Computed values

[EAM (force field)] AgAu2Fe4 [Cmmm] (remark: without LO-TO splitting): highest zone-center phonon = 259 cm-1